{"compound": "amorphous InGaZnO4 (cooled at 270 K/ps)", "system": "O atom (bonded to 1 In and 2 Zn; 1.55 Å from the defect) at interstitial H (charge +1; as a hydroxyl; nearest metals Ga at 2.3 Å, Zn at 2.5 Å, Zn at 2.7 Å, In at 2.8 Å and In at 3.5 Å)", "method": "HSE06 on r2SCAN geometries", "remark": "such values missed their lab check; a learned potential made the glass; includes a lasting rearrangement of the glass", "C_Q(¹⁷O) [MHz]": 2.93}